First-principles data

Task: estimate the r2SCAN+U result for triclinic VFe3O6 (P-1, #2).
Answer: density 4.70 g/cm^3 and decomposition energy ΔEd (compound minus competing phases) 46 meV atom⁻¹

Task: estimate the r²SCAN result for orthorhombic Ba4P2O (Cmce, #64).
Answer: density 4.66 g/cm^3, decomposition energy ΔEd (compound minus competing phases) -15 meV atom⁻¹ and cohesive energy 4.23 eV atom⁻¹

Q: What does PBE give for monoclinic Pt2LiNa3S6 (C2/m, #12)?
A: The density is 4.81 g/cm^3 and the cohesive energy is 3.63 eV atom⁻¹.

Task: estimate the r²SCAN result for rhombohedral K2MgC2O6 (R-3m, #166).
Answer: density 2.80 g/cm^3, decomposition energy ΔEd (compound minus competing phases) -12 meV atom⁻¹ and cohesive energy 5.30 eV atom⁻¹
Measurements on K2MgC2O6 (R-3m) find a density of 2.671 g/cm³ (single crystal).

Task: estimate the PBEsol result for hexagonal SrNiO3 (P63/mmc).
Answer: density 5.53 g/cm^3

Q: What does PBE give for orthorhombic Ni3Eu2Si5 (Ibam, #72)?
A: The density is 6.55 g/cm^3, the decomposition energy ΔEd (compound minus competing phases) is -24 meV atom⁻¹, the cohesive energy is 4.78 eV atom⁻¹ and the DOS at the Fermi level is 0.68 per eV per atom.

Task: estimate the PBE result for hexagonal CrTiP (P-62m, #189).
Answer: density 5.66 g/cm^3, decomposition energy ΔEd (compound minus competing phases) -154 meV atom⁻¹, cohesive energy 5.26 eV atom⁻¹ and DOS at the Fermi level 0.58 per eV per atom

Q: What does r2SCAN+D4 give for tetragonal SbOBr (P4/nmm, #129)?
A: The density is 6.01 g/cm^3 and the decomposition energy ΔEd (compound minus competing phases) is 44 meV atom⁻¹.